Simulation summary

| compound | symmetry | case | method | remark | result |
|---|---|---|---|---|---|
| ErSeF | P4/nmm | - | HSE12s | - | largest local spin magnetic moment μ_spin 2.796 Bohr magnetons |
| lutetium copper oxide (LuCuO2) | R-3m | +1% biaxial strain in the (10-10) plane | PBEsol | - | lowest q = 0 optical phonon frequency ν_opt (minus sign if imaginary) 109.8 cm⁻¹ |
| strontium calcium oxide (Sr2CaO3) | P-3m1 | - | rigid-ion Morse (force field) | - | elastic constant C44 65.93 GPa; Poisson's ratio from the Hill-averaged bulk and shear moduli 0.270; longitudinal sound velocity v_l (polycrystalline) 5.742 km s⁻¹; transverse sound velocity v_t of the polycrystalline aggregate 3.224 km s⁻¹; Debye temperature from elastic constants 425.9 K |
| barium nickel oxide (Ba3NiO4) | I4/mmm | - | r2SCAN | - | density 6.422 g cm⁻³; average nearest-neighbor distance 2.209 Å; cell parameter a 6.228 Å; unit-cell edge length c 7.128 Å; mean bond length between the Ni site and its 4 nearest neighbours 1.893 Å |
| rubidium niobium sulfide (RbNbS2) | P-6m2 | - | HSE03 | - | calculated E_gap 1.0 eV |
| silver vanadium telluride (Ag3VTe4) | P-43m | - | PBEsol | - | volume per atom 31 A^3/atom |
| Bi2SrBaO2Te3 | Cm | on the lattice of BaSrBi2O2Se3 | PBEsol | without LO-TO splitting | top zone-centre optical mode 495 cm⁻¹ |
| rubidium cerium sulfide (RbCeS2) | R-3m | +1.2% uniaxial strain along [1-100] | PBEsol | - | largest local spin magnetic moment μ_spin 0.908 Bohr magnetons; strain energy per atom 0.756 meV per atom; uniaxial stress (+ tensile, − compressive) 0.724 GPa |
| calcium ruthenium oxide (CaRuO4) | I4_1/a | - | r²SCAN+rVV10 | - | volume per atom 13 A^3/atom |
| magnesium nickel oxide (Mg3NiO4) | Pm-3m | -1.5% uniaxial strain along [110] | r2SCAN | - | highest phonon frequency at q = 0 for the cell used in the calculation 579.6 cm⁻¹; largest local spin magnetic moment μ_spin 1.569 Bohr magnetons; strain energy per atom 2.117 meV per atom; uniaxial stress (+ tensile, − compressive) -4.970 GPa |
| quartz (SiO2) | P3_221 | +1.5% uniaxial strain along [0001], other dimensions held | LDA | - | strain energy per atom 0.538 meV per atom; uniaxial stress (+ tensile, − compressive) 1.485 GPa |
| Cs2SiClBr5 | I4mm | - | r2SCAN | - | lowest q = 0 optical phonon frequency ν_opt (minus sign if imaginary) 40.64 cm⁻¹ |
| Sr2MgAlIn2 | P1 | - | r2SCAN | - | volume per atom 29 A^3/atom |
| yttrium gallium oxide (YGaO3) | R-3c | - | PBEsol | - | volume per atom 11 A^3/atom |
| intermetallic CoNi2Cu | P4/mmm | on the lattice of CoPt2Cu | HSE06 | - | N(E) within ~0.2 eV of E_F 0.325 states/eV per atom; spin polarization near the Fermi level -17.50 %; largest local spin magnetic moment μ_spin 2.083 Bohr magnetons |
| gallium aluminum nitride (Ga5AlN6) | P3m1 | - | PET-OMAD-S+D3(BJ) (machine-learned potential) | - | κ_l,avg (300 K) 153.4 W/(m K); 300 K lattice thermal conductivity (LTC) transverse to the c axis 176.1 W/(m K); lattice thermal conductivity parallel to c (300 K) 108.2 W/(m K); isotopically pure lattice thermal conductivity κ_pure at 300 K, averaged over x, y and z 172.2 W/(m K) |
| Sc4La4SeS | C2/m | on the lattice of La4Al4SeS | SevenNet-l3i5 (machine-learned potential) | - | lowest q = 0 optical phonon frequency ν_opt (minus sign if imaginary) -35.85 cm⁻¹ |
| cobalt silicide (Co3Si) | Pm-3m | -0.75% biaxial strain in the (111) plane | HSE06 | - | total magnetic moment per atom 1.3 μB per atom |
| Fe3Ge | Pm-3n | - | SevenNet-l3i5 (machine-learned potential) | without LO-TO splitting | top zone-centre optical mode 310 cm⁻¹ |
| ordered AlP0.6As0.4 | I-4m2 | - | PBEsol | - | mean long-wavelength refractive index 2.966 |
| La2NiCuC | P4/mmm | - | r²SCAN+rVV10 | - | N(E) within ~0.2 eV of E_F 0.785 states/eV per atom |
| intermetallic TiNbVW | F-43m | - | r2SCAN | - | calculated E_gap 0.0 eV |
| barium zinc oxide (BaZnO2) | P3_121 | - | HISS | - | calculated E_gap 4.8 eV |
| gold cobalt phosphide (AuCoP) | F-43m | - | r2SCAN | without LO-TO splitting | top zone-centre optical mode 249 cm⁻¹ |
| intermetallic HfTaMo4 | Cmmm | - | PBEsol | - | lowest q = 0 optical phonon frequency ν_opt (minus sign if imaginary) 140.8 cm⁻¹; λ 0.222; electron mean free path at 300 K 17.29 nm |
| Al6N2P2SbAs | P1 | - | PBEsol | - | formation enthalpy -0.6 eV per atom |
| Sr2CdAu | Amm2 | - | WC | - | formation enthalpy -0.5 eV per atom |
| PbGe5C2 | Pmm2 | - | r2SCAN | - | N(E) within ~0.4 eV of E_F 0.066 states/eV per atom; highest phonon frequency at q = 0 for the cell used in the calculation 671.5 cm⁻¹ |
| calcium lutetium aluminum oxide (CaLu2AlO) | P4/mmm | - | PBEsol | - | K_0 82 GPa |
| Ag3AsS4 | I-42m | - | r²SCAN+D4+SOC | doubtful | orientationally averaged effective hole mass (harmonic average) 0.891 m_e |
| HfVPd2Si4 | P4/mmm | - | r2SCAN | - | volume per atom 14 A^3/atom |
| Pb2SiC3 | P3m1 | - | r2SCAN | - | N(E) within ~0.4 eV of E_F 0.110 states/eV per atom; highest phonon frequency at q = 0 for the cell used in the calculation 866.4 cm⁻¹ |